DFT results

When amorphous Si66Al34 oxynitride with 35% N is calculated with r2SCAN+rVV10 (remark: a learned potential made the glass; this method failed its lab check; its conductivities tend to be low), the Allen-Feldman thermal conductivity (100 K) is 0.471 W/(m K), the Allen-Feldman thermal conductivity (150 K) is 0.723 W/(m K), the Allen-Feldman thermal conductivity (200 K) is 0.910 W/(m K), the Allen-Feldman thermal conductivity (250 K) is 1.05 W/(m K), the Allen-Feldman thermal conductivity (400 K) is 1.30 W/(m K) and the Allen-Feldman thermal conductivity (500 K) is 1.38 W/(m K).

When Ag0.11As0.31S0.58 glass is calculated with r2SCAN+rVV10 (remark: a learned potential made the glass; this method failed its lab check; its conductivities tend to be low), the Allen-Feldman thermal conductivity (100 K) is 0.167 W/(m K), the Allen-Feldman thermal conductivity (150 K) is 0.184 W/(m K), the Allen-Feldman thermal conductivity (200 K) is 0.192 W/(m K), the Allen-Feldman thermal conductivity (250 K) is 0.196 W/(m K), the Allen-Feldman thermal conductivity (400 K) is 0.202 W/(m K) and the Allen-Feldman thermal conductivity (500 K) is 0.203 W/(m K).